Computed values

At the r2SCAN+rVV10 level, the reaction H* + H* → H2(g) (recombinative desorption) at two neighbouring top atoms (Al-H and Ga-H) on H-covered GaN(0001) (H on three top atoms in four, 1.05 nm² cell) (remark: this method missed its lab check on barriers) shows an activation energy of 2.03 eV, an E_b,rev referenced to the adsorbed products of 0.01 eV and an overall reaction barrier, maximum energy rise from any state to a subsequent state, including product desorption of 2.35 eV. At the ωB97M-V//r2SCAN+rVV10 with a CCSD(T) cluster correction level, the reaction N-AlMeCl* + NH3 → N-AlCl(NH2)* + CH4 (co-reactant's ligand exchange; following N-H* + AlMe2Cl → N-AlMeCl* + CH4; the grafted Al is bonded to one N and two NH2 of the surface) on β-Si3N4(0001) with 6.0 NH2 and 6.0 NH per nm² (1.50 nm² cell) (remark: r2SCAN+rVV10 missed its lab check on barriers) shows an activation energy from the adsorbed state of 1.61 eV, an E_TS relative to separated reactants of 1.22 eV and a ΔE‡_rev (referenced to an intermediate) of 2.70 eV.